GGA-PBEsol run on Zn6Se5S (P31m) finished: mean electronic relative permittivity = 7.044, mean lattice thermal conductivity at 300 K = 14.25 W/(m K), lattice thermal conductivity across the c axis at 300 K = 14.07 W/(m K), lattice thermal conductivity along the c axis at 300 K = 14.62 W/(m K), mean lattice thermal conductivity at 300 K with a single isotope of each element = 14.74 W/(m K), long-wavelength refractive index (mean over directions) = 2.654
r²SCAN+D3(BJ) run on 1T-HfSe2, shear strain of +3.6% between the [1-100] and [11-20] directions (remark: without LO-TO splitting) finished: highest zone-center phonon = 223 cm⁻¹
r²SCAN+rVV10 run on TaNi (P4/mmm, #123) finished: volume = 13.9 Å³ per atom
r²SCAN run on Ru3Rh2Al5 (P2/m, #10) finished: formation energy = -0.93 eV per atom
r²SCAN+D3(BJ) run on YVOSe2 (C2/m, #12) finished: magnetic moment = 0.40 μB per atom
rVV10 run on GeSc2SeTe3 (R3m, #160) finished: density of states within about 0.2 eV of the Fermi level = 0.177 states/eV per atom
HSE06 run on CaNiZnAl2 (I4mm, #107), lattice fixed to that of SrNiZnAl2 finished: lowest optical phonon at the zone centre (negative if imaginary) = 106.2 cm⁻¹
HSE06 run on beta-MoGe2 (I4/mmm), +4.5% shear strain between [001] and [100] (remark: without LO-TO splitting) finished: highest zone-center phonon = 281 cm⁻¹
PET-MAD-S 1.6 (machine-learned potential) run on Ru4RhAg (P-6m2, #187) finished: bulk modulus = 227 GPa
r²SCAN run on W3ZrTi2N6 (P4/mmm, #123), lattice fixed to that of Hf3ZrTi2N6 finished: density of states within about 0.4 eV of the Fermi level = 0.570 states/eV per atom
PET-MAD-S 1.6 (machine-learned potential) run on PdIn (Pm-3m), +1% biaxial strain in the (111) plane finished: volume = 17.8 Å³ per atom
PET-OMat-S (machine-learned potential) run on Ti2TaMo3 (P4mm, #99) finished: shear modulus (Hill average) = 23.65 GPa, Young's modulus (Hill average) = 67.85 GPa, elastic constant C11 = 271.3 GPa, elastic constant C12 = 123.3 GPa, elastic constant C13 = 129.8 GPa, elastic constant C33 = 247.7 GPa
GGA-PBEsol run on Na2CdSiS2Se2 (Fmm2, #42) (remark: doubtful) finished: hole mass (harmonic mean over directions) = 0.946 m_e
GGA-PBEsol run on ZrTi2B2 (I4/mmm, #139) finished: density of states within about 0.2 eV of the Fermi level = 0.813 states/eV per atom, shear modulus (Hill average) = 96.52 GPa, Young's modulus (Hill average) = 244.6 GPa, elastic constant C11 = 270.1 GPa, elastic constant C12 = 124.5 GPa, elastic constant C13 = 101.4 GPa
r²SCAN+rVV10 run on Rb2Ag2TiSe4 (C222) finished: hole mass (harmonic mean over directions) = 0.723 m_e
GGA-PBEsol run on InAl2N3 (I-4m2, #119), +1.5% strain applied along the [110] axis finished: volume = 12.0 Å³ per atom
MACE-MPA-0 (machine-learned potential) run on LaCuO3 (R-3c), +2.4% uniaxial strain along [11-20] finished: lowest optical phonon at the zone centre (negative if imaginary) = 71.05 cm⁻¹
GGA-PBEsol run on Zn4SnSiO8 (F-43m, #216) finished: static dielectric constant = 15.4
MACE-MPA-0 (machine-learned potential) run on Cd4ZnO5 (I4) finished: volume = 12.9 Å³ per atom
GGA-PBEsol run on Ba3MoO6 (C2/m, #12), (010) biaxial strain, ε = +2% finished: volume = 16.8 Å³ per atom
GGA-PBEsol run on CaGa2Te4 (Cccm, #66) finished: bulk modulus = 30 GPa
r²SCAN+D3(BJ) run on ReMoS3Te (P3m1, #156), P = 1.5 GPa finished: lowest optical phonon at the zone centre (negative if imaginary) = 30.38 cm⁻¹
GGA-PBEsol run on Mg4NbPN6 (Cm, #8) finished: formation energy = -1.01 eV per atom
SG4 run on KYTe2 (P-3m1, #164) finished: static dielectric constant = 13.5